Computed values

Task: estimate the HSE06 on r²SCAN+rVV10 geometries result for polar orthorhombic (Pca21) Hf0.5Zr0.5O2 with Gd on 6.25% of the cation sites and compensating vacancies on 1.56% of the O sites (clamped to the polar phase's (111) plane at 0% biaxial strain, in its own lowest orientation, one quasi-random Hf15Zr15Gd2O63 cell) (remark: not checked against measurements; 4f levels left out).
Answer: highest filled level relative to the polar Pca21 film's (aligned at the anions) 0.00 eV and lowest empty level relative to the polar Pca21 film's (aligned at the anions) 0.00 eV